Simulation summary

When the reaction Co(acac)3* → Co(CH3C(O)CHC(CH2)O)(acac)2* + H* on Si-terminated CoSi2(111) precovered with 2.0 N(CH3)2 per nm² (1.49 nm² cell, acac: acetylacetonate) is calculated with optB88-vdW//rev-vdW-DF2 (remark: the same calculation in rev-vdW-DF2 missed its lab check on clean surfaces' barriers), the energy barrier for the surface reaction from the adsorbed initial state is 1.47 eV and the E_TS − E(gas-phase reactant) is 0.15 eV. When SiF* → F* + Si* on Rh(100) is calculated with rev-vdW-DF2 (remark: this method missed its lab check), the energy barrier for the surface reaction from the adsorbed initial state is 2.11 eV. We ran rev-vdW-DF2 on CH3CH2I* → C2H5* + I* on EtCp-precovered Ir(111) (1.9 EtCp/nm²) (cell cross-section 1.61 nm^2) (remark: this method missed its lab check on clean surfaces' barriers; further bonds break past the saddle) and found that its energy barrier for the surface reaction from the adsorbed initial state is 0.35 eV and its transition-state energy relative to the separately adsorbed products is 1.60 eV. We ran RPBE//rev-vdW-DF2 on dissociation of adsorbed TaF5 into TaF4* and F* on Si-terminated TaSi2(10-12) bearing 6.5 CH3 per nm² (cell cross-section 1.53 nm^2) (remark: the surface itself rearranges; the layer rearranges into a higher form than its reference, and a lower one may exist; getting through the layer probably has a higher barrier; the reactant is unbound in this method, so this means little) and found that its energy barrier for the surface reaction from the adsorbed initial state is 1.41 eV. We ran r²SCAN+rVV10//rev-vdW-DF2 on the reaction Al(N(CH3)2)(iPr-amd)* → Al(iPr-amd)* + N(CH3)2* on Al-terminated Ni2Al3(10-11) (iPr-amd: N,N'-diisopropylacetamidinate) (remark: the same calculation in rev-vdW-DF2 missed its lab check) and found that its energy barrier for the surface reaction from the adsorbed initial state is 0.85 eV. We ran r²SCAN+rVV10//rev-vdW-DF2 on the reaction Cu(hfac)(cod)* → Cu(cyclo[CCH2CH2CHCHCH2CH2CH])(hfac)* + H* on Al-terminated θ-CuAl2(001) precovered with 1.6 hfac per nm² (1.83 nm² cell, cod: 1,5-cyclooctadiene, hfac: hexafluoroacetylacetonate) (remark: the same calculation in rev-vdW-DF2 missed its lab check on clean surfaces' barriers; the surface itself rearranges; the layer rearranges into a higher form than its reference, and a lower one may exist; an adsorbed state may be short-lived; it may split as it lands; the barrier may be far too high, as the path may not begin at the reactant's lowest pose) and found that its energy barrier for the surface reaction from the adsorbed initial state is 1.59 eV. When the reaction TiCpCl3* → TiCpCl2* + Cl* on Al-terminated Al3Ti(110) precovered with 2.9 CH3CH(CH2)CH3 per nm² (1.4 nm² cell) is calculated with rev-vdW-DF2 (remark: this method missed its lab check on clean surfaces' barriers; the program warned about an electronic state; the layer rearranges into a higher form than its reference, and a lower one may exist; the search may have missed a lower arrangement of the layer), the energy barrier for the surface reaction from the adsorbed initial state is 0.46 eV. We ran rev-vdW-DF2 on the reaction Ru(cymene)(tmm)* → Ru(cyclo[C(CH(CH3)2)CHCHC(CH2)CHCH])(tmm)* + H* on Ru(0001) precovered with 7.5 O per nm² (1.59 nm² cell, cymene: p-cymene, tmm: trimethylenemethane) (remark: this method missed its lab check on clean surfaces' barriers; the barrier may be too high, as the path starts above the reactants' lowest state) and found that its energy barrier for the surface reaction from the adsorbed initial state is 0.71 eV and its E_TS(covered) − E_TS(clean), both relative to the gas phase is 0.60 eV. When the reaction SiH3CH3* → CH3* + SiH3* on Si-terminated tetragonal WSi2(112) precovered with 4.8 CH3 per nm² (cell cross-section 1.24 nm^2) is calculated with optB88-vdW//rev-vdW-DF2 (remark: the same calculation in rev-vdW-DF2 missed its lab check on clean surfaces' barriers; the surface itself rearranges; the layer rearranges into a higher form than its reference, and a lower one may exist; DFT didn't follow the whole path; further bonds break past the saddle), the energy barrier for the surface reaction from the adsorbed initial state is 1.97 eV, the transition-state energy relative to the separately adsorbed products is 1.15 eV, the E_TS − E(gas-phase reactant) is 1.66 eV and the E_TS(covered) − E_TS(clean), both relative to the gas phase is 0.71 eV. When dissociation of adsorbed AlI3 into AlI2* and I* on Al-terminated Al3Ta(110) bearing 8.6 CH3O per nm² (cell cross-section 1.4 nm^2) is calculated with optB88-vdW//rev-vdW-DF2 (remark: the same calculation in rev-vdW-DF2 missed its lab check on clean surfaces' barriers; an adsorbed state may be short-lived; the layer has a lower arrangement that the search missed; the surface itself rearranges; only an estimate, as no saddle converged), the energy barrier for the surface reaction from the adsorbed initial state is 0.64 eV. We ran optB88-vdW//rev-vdW-DF2 on the loss of one H atom from adsorbed (CH3)3CNH2 to the Mo(110) surface, leaving (CH3)3CNH* and H*, at a NH precoverage of 10.7 per nm² (cell cross-section 1.12 nm^2) (remark: the same calculation in rev-vdW-DF2 missed its lab check on clean surfaces' barriers) and found that its energy barrier for the surface reaction from the adsorbed initial state is 1.23 eV, its E_TS − E(gas-phase reactant) is 0.48 eV and its E_TS(covered) − E_TS(clean), both relative to the gas phase is 1.13 eV. We ran rev-vdW-DF2 on CHC* → CH* + C* over the Mo/Si-terminated tetragonal MoSi2(110) surface (remark: this method missed its lab check) and found that its energy barrier for the surface reaction from the adsorbed initial state is 1.16 eV. We ran rev-vdW-DF2 on SiCHCH2* → CH2CH* + Si* on Al/Cu-terminated η2-CuAl(001) (axes b < c < a) (remark: this method missed its lab check) and found that its energy barrier for the surface reaction from the adsorbed initial state is 0.54 eV. We ran r²SCAN+rVV10//rev-vdW-DF2 on the decomposition of chemisorbed or physisorbed CH2NH2 to surface-bound CHNH2 and H on Al/Ru-terminated RuAl(110) (remark: the same calculation in rev-vdW-DF2 missed its lab check; the slab's lower magnetic state isn't used) and found that its energy barrier for the surface reaction from the adsorbed initial state is 0.23 eV. We ran RPBE//rev-vdW-DF2 on surface Co(CH2CHCH2)(CO)3 splitting into Co(CH2CHCH2)(CO)2 and CO, all adsorbed, on Co/Si-terminated CoSi(100) precovered with 6.4 Cl per nm² (cell cross-section 1.56 nm^2) (remark: the surface itself rearranges; the layer rearranges into a higher form than its reference, and a lower one may exist; the barrier may be too high, as the path starts above the reactants' lowest state; the saddle has no imaginary mode on a rigid slab; the reactant is unbound in this method, so this means little) and found that its energy barrier for the surface reaction from the adsorbed initial state is 0.87 eV. We ran RPBE//rev-vdW-DF2 on the reaction CH3CH2CHC* → CH3CHCHC* + H* on Pt(111) and found that its energy barrier for the surface reaction from the adsorbed initial state is 0.85 eV. When the surface step Ti(C6H6)2* → Ti(C6H6)* + C6H6* on Si-terminated C54-TiSi2(111) with a preadsorbed Si coverage of 8.8 nm⁻² (cell cross-section 1.82 nm^2) is calculated with optB88-vdW//rev-vdW-DF2 (remark: the same calculation in rev-vdW-DF2 missed its lab check on clean surfaces' barriers; the search may have missed a lower arrangement of the layer; DFT didn't follow the whole path), the energy barrier for the surface reaction from the adsorbed initial state is 0.79 eV and the E_TS − E(gas-phase reactant) is -1.28 eV. We ran RPBE//rev-vdW-DF2 on the reaction SiClF3* → SiF3* + Cl* on Ni/Si-terminated NiSi(010) (axes b < a < c) (remark: the reactant is unbound in this method, so this means little) and found that its energy barrier for the surface reaction from the adsorbed initial state is 0.72 eV. When the splitting of SiH3SiH2SiH2* into SiH2SiH2* and SiH3* on the scandium/silicon-terminated (010) face of ScSi (c the shortest axis, b the longest) is calculated with optB88-vdW//rev-vdW-DF2 (remark: the same calculation in rev-vdW-DF2 missed its lab check; an adsorbate has partly split), the energy barrier for the surface reaction from the adsorbed initial state is 0.43 eV. When SiF4* → SiF3* + F* on Ru/Si-terminated RuSi(110) (CsCl-type) with 12.3 F per nm² already adsorbed (cell cross-section 0.97 nm^2) is calculated with rev-vdW-DF2 (remark: this method missed its lab check on clean surfaces' barriers; the surface itself rearranges; the layer rearranges into a lower form than its reference; an adsorbed state may be short-lived; the layer has a lower arrangement that the search missed; counts from the reactant's rearranged layer; may include a further rebuilding of the surface), the energy barrier for the surface reaction from the adsorbed initial state is 2.10 eV. When the reaction NiCp(NO)* → Ni(cyclo[CCHCHCHCH])(NO)* + H* on Si-terminated NiSi2(111) precovered with 5.2 I per nm² (cell cross-section 1.15 nm^2) is calculated with rev-vdW-DF2 (remark: this method missed its lab check on clean surfaces' barriers; an adsorbed state may be short-lived), the energy barrier for the surface reaction from the adsorbed initial state is 1.30 eV. When the reaction Zr(cyclo[CCHCHCHCH])(CH3)2(Cp)* → Zr(CH3)2(Cp)* + cyclo[CCHCHCHCH]* on Si-terminated ZrSi2(021) (axes c < a < b) is calculated with optB88-vdW//rev-vdW-DF2 (remark: the same calculation in rev-vdW-DF2 missed its lab check; the path may rise further; only an estimate, as no saddle converged), the energy barrier for the surface reaction from the adsorbed initial state is 1.38 eV. When Zr(CH3C(CH2)CH3)Br3* → ZrBr3* + CH3C(CH2)CH3* on the Al-terminated D0_23-ZrAl3(110) surface is calculated with optB88-vdW//rev-vdW-DF2 (remark: the same calculation in rev-vdW-DF2 missed its lab check; close to its periodic image, so may depend on the cell's size), the energy barrier for the surface reaction from the adsorbed initial state is 1.09 eV. We ran rev-vdW-DF2 on the reaction SiH2I2* → SiHI2* + H* on Si-terminated PtSi(011) (axes b < a < c) precovered with 3.8 CH3 per nm² (cell cross-section 1.58 nm^2) (remark: this method missed its lab check on clean surfaces' barriers) and found that its energy barrier for the surface reaction from the adsorbed initial state is 0.21 eV and its transition-state energy relative to the separately adsorbed products is 1.58 eV.